Calculated properties

We ran r²SCAN molecular dynamics on one impact of a neutral 15 eV Ar atom on clean Si$_{0.5}$Ge$_{0.5}$(100) with the p(2×2) buckled-dimer reconstruction (incidence angle 0° from the normal, aimed 0.1 Å from the highest Si, line passing an Si (depth 0.9 Å) at 0.10 Å and an Ge (depth 3.1 Å) at 1.97 Å, 0 K, depths below the host's topmost atom, negative if above) (remark: one trajectory, not a mean) and found that its projectile–nearest-atom separation at 61.9 fs is 2.72 Å, its projectile–nearest-atom separation at 84.9 fs is 3.06 Å, its projectile–nearest-atom separation at 126.9 fs is 3.37 Å, its projectile–nearest-atom separation at 168.9 fs is 2.90 Å, its projectile–nearest-atom separation at 210.9 fs is 3.38 Å and its projectile–nearest-atom separation at 252.9 fs is 4.31 Å.